amorphous In-Zn oxide (In:Zn = 1:1), O atom (neighbours Zn at 1.99 Å (which has 4 O), In at 2.22 Å (5 O), In at 2.24 Å (6 O), In at 2.24 Å (6 O); 2.52 Å from the defect) with the most spin in its sphere at interstitial H (charge 0; as H on metal; nearest metals Zn at 1.7 Å, Zn at 1.8 Å, In at 2.4 Å, Zn at 3.2 Å and In at 3.3 Å)
functional: DFT (r2SCAN)
remark: a learned potential made the glass; the structure isn't a minimum in HSE06; this form is never the stable one in HSE06
s-like net spin within the atom's PAW radius: 0.004 electrons
p spin population ρp inside the atom's PAW sphere: 0.140 electrons

amorphous In-Ga-Zn oxide (In:Ga:Zn = 3:1:2), O atom (neighbours Ga at 1.82 Å (which has 4 O), Ga at 1.90 Å (5 O), In at 2.40 Å (6 O), In at 2.45 Å (4 O); 2.19 Å from the defect) at an O vacancy (charge +1; the missing O was bonded to 2 In, 1 Ga and 1 Zn; nearest metals In at 1.7 Å, In at 1.9 Å, Ga at 2.2 Å, Zn at 3.0 Å and Ga at 3.4 Å)
functional: HSE06 on r²SCAN geometries
remark: a learned potential made the glass; it may ionize in a larger cell; this form is never the stable one in HSE06
s-like net spin within the atom's PAW radius: 0.009 electrons
p spin population ρp inside the atom's PAW sphere: 0.072 electrons

non-crystalline In-Zn oxide of metal composition In:Zn = 1:5, Zn atom (neighbours O at 1.92, 1.92 and 2.04 Å; nearest metal Zn at 2.69 Å; 1.98 Å from the defect) at an O vacancy (charge +1; the missing O was bonded to 1 In and 3 Zn; nearest metals Zn at 2.0 Å, In at 2.0 Å, Zn at 2.3 Å, Zn at 2.4 Å and Zn at 3.6 Å)
functional: HSE06 on r²SCAN geometries
remark: a learned potential made the glass; this form is never the stable one in HSE06
s-like net spin within the atom's PAW radius: 0.021 electrons
p spin population ρp inside the atom's PAW sphere: 0.034 electrons
d-projected spin population within the atomic PAW sphere: 0.009 electrons

amorphous In-Ga-Zn oxide (In:Ga:Zn = 1:4:1), In atom (neighbours O at 2.00, 2.03, 2.08, 2.36 and 2.45 Å; nearest metal Ga at 3.01 Å; 4.17 Å from the defect) at interstitial H (charge 0; as H on metal; nearest metals Zn at 1.7 Å, Zn at 1.8 Å, Ga at 2.9 Å, Ga at 3.0 Å and In at 3.1 Å)
functional: DFT (r2SCAN)
remark: a learned potential made the glass; the structure isn't a minimum in HSE06; this form is never the stable one in HSE06
s-like net spin within the atom's PAW radius: -0.001 electrons
p spin population ρp inside the atom's PAW sphere: 0.000 electrons
d-projected spin population within the atomic PAW sphere: 0.001 electrons

a-In–Ga–Zn–O with cation ratio In:Ga:Zn = 3:2:1, O atom (neighbours Ga at 1.92 Å (which has 3 O), In at 2.16 Å (5 O), Zn at 2.19 Å (5 O), In at 2.32 Å (6 O); 3.04 Å from the defect) at an O vacancy holding one H (charge 0; as H on metal; the missing O was bonded to 2 In, 1 Ga and 1 Zn; nearest metals Ga at 1.9 Å, In at 2.4 Å, Zn at 2.5 Å, In at 2.6 Å and In at 3.6 Å)
functional: DFT (r2SCAN)
remark: a learned potential made the glass; it may ionize in a larger cell; this form is never the stable one in HSE06
s-like net spin within the atom's PAW radius: 0.004 electrons
p spin population ρp inside the atom's PAW sphere: 0.038 electrons

low-density a-InGaZnO4 model with ρ = 5.53 g·cm⁻³, O atom (neighbours Ga at 1.88 Å (which has 4 O), Zn at 2.00 Å (4 O), Zn at 2.13 Å (4 O), In at 2.26 Å (4 O); 3.31 Å from the defect) at an O vacancy (charge +1; the missing O was bonded to 2 In and 1 Ga; nearest metals In at 1.9 Å, In at 2.2 Å, Ga at 2.9 Å, Ga at 3.2 Å and Zn at 3.2 Å)
functional: LAK on r²SCAN geometries
remark: a learned potential made the glass; this form is never the stable one in HSE06
s-like net spin within the atom's PAW radius: 0.005 electrons
p spin population ρp inside the atom's PAW sphere: 0.060 electrons

amorphous Ga2O3, Ga atom (neighbours O at 1.80, 1.82, 1.85 and 1.92 Å; nearest metal Ga at 2.93 Å; 2.25 Å from the defect) at an O vacancy holding one H (charge 0; as H on metal; the missing O was bonded to 3 Ga; nearest metals Ga at 1.1 Å, Ga at 1.8 Å, Ga at 3.0 Å, Ga at 3.5 Å and Ga at 3.7 Å)
functional: DFT (r2SCAN)
remark: a learned potential made the glass; this form is never the stable one in HSE06
s-like net spin within the atom's PAW radius: -0.001 electrons
p spin population ρp inside the atom's PAW sphere: -0.001 electrons
d-projected spin population within the atomic PAW sphere: 0.003 electrons

non-crystalline Ga-Zn oxide of metal composition Ga:Zn = 1:2, H atom (neighbours Zn at 1.66 Å (which has 3 O), Zn at 1.70 Å (3 O); nearest O at 2.62 and 2.67 Å) at an O vacancy holding one H (charge 0; as H on metal; the missing O was bonded to 4 Zn; nearest metals Zn at 1.7 Å, Zn at 2.0 Å, Zn at 2.3 Å, Zn at 2.7 Å and Zn at 3.2 Å)
functional: DFT (r2SCAN)
remark: a learned potential made the glass; it may ionize in a larger cell; this form is never the stable one in HSE06
s-like net spin within the atom's PAW radius: 0.001 electrons

amorphous In-Ga-Zn oxide (In:Ga:Zn = 4:1:1), H atom (neighbours Zn at 1.73 Å (which has 4 O); nearest O at 2.21 and 2.54 Å) at interstitial H (charge 0; as H on metal; nearest metals Zn at 1.7 Å, In at 2.7 Å, In at 2.7 Å, In at 2.8 Å and In at 3.0 Å)
functional: HSE06 on r²SCAN geometries
remark: a learned potential made the glass; this form is never the stable one in HSE06
s-like net spin within the atom's PAW radius: 0.235 electrons

amorphous In-Ga-Zn oxide (In:Ga:Zn = 2:3:1), O atom (neighbours Ga at 1.88 Å (which has 4 O), Zn at 2.12 Å (4 O), In at 2.19 Å (5 O), In at 2.25 Å (4 O); 3.18 Å from the defect) at an O vacancy (charge +1; the missing O was bonded to 2 In and 1 Ga; nearest metals In at 2.3 Å, In at 2.4 Å, Ga at 2.9 Å, In at 3.0 Å and Zn at 3.4 Å)
functional: DFT (r2SCAN)
remark: a learned potential made the glass; it may ionize in a larger cell; this form is never the stable one in HSE06
s-like net spin within the atom's PAW radius: 0.011 electrons
p spin population ρp inside the atom's PAW sphere: 0.051 electrons

a-In–Ga–Zn–O with cation ratio In:Ga:Zn = 1:3:6, O atom (neighbours Ga at 1.80 Å (which has 3 O), Ga at 1.89 Å (4 O), Zn at 2.13 Å (4 O); 2.6 Å from the defect) at an O vacancy (charge +1; the missing O was bonded to 1 Ga and 3 Zn; nearest metals Ga at 1.8 Å, Zn at 1.9 Å, Zn at 2.1 Å, Zn at 2.6 Å and Ga at 3.1 Å)
functional: DFT (r2SCAN)
remark: a learned potential made the glass; this form is never the stable one in HSE06
s-like net spin within the atom's PAW radius: 0.011 electrons
p spin population ρp inside the atom's PAW sphere: 0.077 electrons

non-crystalline In-Ga oxide of metal composition In:Ga = 3:1, In atom (neighbours O at 2.02, 2.05, 2.12 and 2.18 Å; nearest metal Ga at 3.11 Å; 2.12 Å from the defect) at an O vacancy (charge +1; the missing O was bonded to 3 In and 1 Ga; nearest metals In at 2.1 Å, In at 2.1 Å, Ga at 2.4 Å, In at 2.6 Å and In at 3.6 Å)
functional: LAK on r²SCAN geometries
remark: a learned potential made the glass; it may ionize in a larger cell; this form is never the stable one in HSE06
s-like net spin within the atom's PAW radius: 0.027 electrons
p spin population ρp inside the atom's PAW sphere: 0.025 electrons
d-projected spin population within the atomic PAW sphere: 0.010 electrons

non-crystalline In-Zn oxide of metal composition In:Zn = 1:3, O atom (neighbours Zn at 1.93 Å (which has 4 O), Zn at 1.96 Å (3 O), Zn at 1.98 Å (4 O), In at 2.18 Å (5 O); 2.78 Å from the defect) at interstitial H (charge 0; as H on metal; nearest metals Zn at 1.6 Å, Zn at 1.7 Å, Zn at 2.8 Å, In at 2.9 Å and Zn at 3.4 Å)
functional: LAK on r²SCAN geometries
remark: a learned potential made the glass; the structure isn't a minimum in HSE06; this form is never the stable one in HSE06
s-like net spin within the atom's PAW radius: 0.003 electrons
p spin population ρp inside the atom's PAW sphere: 0.089 electrons

non-crystalline In-Ga oxide of metal composition In:Ga = 1:1, In atom (neighbours O at 2.07, 2.14, 2.19, 2.23, 2.25 and 2.51 Å; nearest metal Ga at 2.98 Å; 4.07 Å from the defect) at an O vacancy (charge +1; the missing O was bonded to 1 In and 2 Ga; nearest metals Ga at 1.7 Å, Ga at 2.0 Å, In at 2.3 Å, In at 3.5 Å and In at 3.5 Å)
functional: LAK on r²SCAN geometries
remark: a learned potential made the glass; this form is never the stable one in HSE06
s-like net spin within the atom's PAW radius: 0.004 electrons
p spin population ρp inside the atom's PAW sphere: 0.002 electrons
d-projected spin population within the atomic PAW sphere: 0.001 electrons

non-crystalline In-Zn oxide of metal composition In:Zn = 5:1, H atom (neighbours Zn at 1.77 Å (which has 3 O), In at 1.95 Å (5 O); nearest O at 2.74 and 2.82 Å; H at 1.74 Å) at an O vacancy holding two H (charge +1; as two H on metals; the missing O was bonded to 4 In and 1 Zn; nearest metals Zn at 1.9 Å, In at 2.4 Å, In at 2.6 Å, In at 2.8 Å and In at 2.8 Å)
functional: DFT (r2SCAN)
remark: a learned potential made the glass; the structure isn't a minimum in HSE06; this form is never the stable one in HSE06
s-like net spin within the atom's PAW radius: 0.103 electrons

amorphous Ga-Zn oxide (Ga:Zn = 1:1), Ga atom (neighbours O at 1.84, 1.85 and 1.87 Å; nearest metal Zn at 2.58 Å; 1.48 Å from the defect) with the most spin in its sphere at an O vacancy (charge +1; the missing O was bonded to 2 Ga and 1 Zn; nearest metals Ga at 1.5 Å, Ga at 2.0 Å, Zn at 2.1 Å, Ga at 3.3 Å and Ga at 3.4 Å)
functional: LAK on r²SCAN geometries
remark: a learned potential made the glass; this form is never the stable one in HSE06
s-like net spin within the atom's PAW radius: 0.077 electrons
p spin population ρp inside the atom's PAW sphere: 0.113 electrons
d-projected spin population within the atomic PAW sphere: 0.014 electrons

a-In–Ga–Zn–O with cation ratio In:Ga:Zn = 4:2:3, In atom (neighbours O at 2.10, 2.27, 2.35 and 2.48 Å; nearest metal Zn at 3.13 Å; 1.5 Å from the defect) with the most spin in its sphere at an O vacancy (charge +1; the missing O was bonded to 1 In, 1 Ga and 1 Zn; nearest metals In at 1.5 Å, Zn at 2.1 Å, Zn at 2.8 Å, Ga at 3.2 Å and Ga at 3.4 Å)
functional: LAK on r²SCAN geometries
remark: a learned potential made the glass; this form is never the stable one in HSE06
s-like net spin within the atom's PAW radius: 0.190 electrons
p spin population ρp inside the atom's PAW sphere: 0.073 electrons
d-projected spin population within the atomic PAW sphere: -0.006 electrons

non-crystalline In-Ga oxide of metal composition In:Ga = 1:5, In atom (neighbours O at 2.08, 2.10, 2.15, 2.23 and 2.25 Å; nearest metal Ga at 3.08 Å; 3.14 Å from the defect) at interstitial H (charge 0; as H on metal; nearest metals Ga at 2.2 Å, Ga at 2.9 Å, In at 3.1 Å, Ga at 3.3 Å and Ga at 3.3 Å)
functional: LAK on r²SCAN geometries
remark: a learned potential made the glass; the structure isn't a minimum in HSE06; this form is never the stable one in HSE06
s-like net spin within the atom's PAW radius: -0.001 electrons
p spin population ρp inside the atom's PAW sphere: -0.001 electrons
d-projected spin population within the atomic PAW sphere: 0.000 electrons

amorphous In-Ga-Zn oxide (In:Ga:Zn = 5:1:6), H atom (neighbours Zn at 1.70 Å (which has 4 O), In at 2.28 Å (4 O); nearest O at 2.39 and 2.46 Å) with the most spin in its sphere at interstitial H (charge 0; as H on metal; nearest metals Zn at 1.7 Å, In at 2.3 Å, In at 2.5 Å, In at 3.1 Å and Zn at 3.2 Å)
functional: LAK on r²SCAN geometries
remark: a learned potential made the glass; the structure isn't a minimum in HSE06; this form is never the stable one in HSE06
s-like net spin within the atom's PAW radius: 0.190 electrons

non-crystalline In-Zn oxide of metal composition In:Zn = 2:1, O atom (neighbours Zn at 1.91 Å (which has 5 O), Zn at 1.94 Å (4 O), In at 2.15 Å (4 O); 2.87 Å from the defect) at an O vacancy (charge +1; the missing O was bonded to 3 In; nearest metals In at 1.5 Å, In at 1.9 Å, In at 3.4 Å, Zn at 3.5 Å and In at 3.5 Å)
functional: HSE06 on r²SCAN geometries
remark: a learned potential made the glass; it may ionize in a larger cell; this form is never the stable one in HSE06
s-like net spin within the atom's PAW radius: 0.006 electrons
p spin population ρp inside the atom's PAW sphere: 0.057 electrons

amorphous Ga-Zn oxide (Ga:Zn = 5:1), Zn atom (neighbours O at 1.96, 1.96, 2.00 and 2.12 Å; H at 1.93 Å; nearest metal Ga at 2.83 Å; 1.93 Å from the defect) at interstitial H (charge 0; as H on metal; nearest metals Zn at 1.9 Å, Ga at 2.2 Å, Ga at 2.8 Å, Ga at 2.9 Å and Ga at 3.0 Å)
functional: HSE06 on r²SCAN geometries
remark: a learned potential made the glass; this form is never the stable one in HSE06
s-like net spin within the atom's PAW radius: -0.007 electrons
p spin population ρp inside the atom's PAW sphere: 0.000 electrons
d-projected spin population within the atomic PAW sphere: 0.030 electrons

non-crystalline In-Zn oxide of metal composition In:Zn = 1:2, In atom (neighbours O at 2.06, 2.13, 2.14, 2.19 and 2.20 Å; nearest metal Zn at 2.92 Å; 3.22 Å from the defect) at an O vacancy (charge +1; the missing O was bonded to 1 In and 3 Zn; nearest metals Zn at 1.7 Å, In at 1.8 Å, Zn at 2.2 Å, Zn at 2.7 Å and In at 3.2 Å)
functional: LAK on r²SCAN geometries
remark: a learned potential made the glass; it may ionize in a larger cell; this form is never the stable one in HSE06
s-like net spin within the atom's PAW radius: 0.005 electrons
p spin population ρp inside the atom's PAW sphere: 0.003 electrons
d-projected spin population within the atomic PAW sphere: 0.000 electrons

a-In–Ga–Zn–O with cation ratio In:Ga:Zn = 1:2:1, In atom (neighbours O at 2.14, 2.15, 2.22 and 2.30 Å; nearest metal Zn at 2.96 Å; 2.39 Å from the defect) with the most spin in its sphere at an O vacancy (charge +1; the missing O was bonded to 3 In and 1 Ga; nearest metals In at 2.4 Å, In at 2.4 Å, In at 2.6 Å, Ga at 2.9 Å and Zn at 3.1 Å)
functional: DFT (r2SCAN)
remark: a learned potential made the glass; it may ionize in a larger cell; this form is never the stable one in HSE06
s-like net spin within the atom's PAW radius: 0.161 electrons
p spin population ρp inside the atom's PAW sphere: 0.039 electrons
d-projected spin population within the atomic PAW sphere: 0.000 electrons

non-crystalline Ga-Zn oxide of metal composition Ga:Zn = 1:5, O atom (neighbours Ga at 1.87 Å (which has 3 O), Zn at 1.92 Å (4 O), Zn at 2.06 Å (4 O), Zn at 2.19 Å (4 O); 2.81 Å from the defect) at an O vacancy (charge +1; the missing O was bonded to 2 Ga and 1 Zn; nearest metals Ga at 1.6 Å, Zn at 2.0 Å, Ga at 2.9 Å, Zn at 3.0 Å and Ga at 3.4 Å)
functional: DFT (r2SCAN)
remark: a learned potential made the glass; this form is never the stable one in HSE06
s-like net spin within the atom's PAW radius: 0.007 electrons
p spin population ρp inside the atom's PAW sphere: 0.064 electrons